DFT (r2SCAN) gives Zr2GeSb3 in No. 115 a total magnetic moment per atom of 0.00 Bohr magnetons per atom.
DFT (r2SCAN) gives ThAg2Cd in No. 225 a ΔHf of -0.15 eV/atom.
G₀W₀@r²SCAN (with r²SCAN's spin-orbit coupling added) gives NaScSe2 in R-3m a minimum vertical band gap from one-shot GW with spin-orbit coupling of 3.54 eV and a theoretical offset of the smallest direct gap above the band gap in G0W0 with SOC of 0.82 eV.
DFT (r2SCAN) predicts that IrSi2As3 in No. 11 has a total magnetic moment per atom of 0.00 Bohr magnetons per atom.
DFT (r2SCAN) predicts that CuGaI4 in No. 50 has an electron density-of-states effective mass of 0.35 m0, a lightest principal electron mass of 0.32 m0, an electron effective mass in the heaviest direction of 0.43 m0, an interband spacing to the next-higher band at the electron band edge of 0.61 eV, a DOS effective mass md* for holes of 3.15 m0 and a smallest principal effective mass of holes of 1.04 m0.
DFT (r2SCAN) gives Sc2PbH2 in I4/mmm a ΔHf of -0.66 eV/atom.
hybrid DFT (HSE06) predicts that LiGaSi2O6 clinopyroxene in No. 15 (remark: without LO-TO splitting) has a maximum zone-center phonon frequency (no LO-TO splitting) of 1122 cm⁻¹.
r²SCAN+rVV10 predicts that demicheleite-(Cl) (bismuth sulfochloride) has a calculated density of 5.81 g/cm^3 and a cohesion energy of 3.13 eV/atom. Experiment gives BiSCl (Pnma) a density of 6.04 g/cm³ (298 K, X-ray).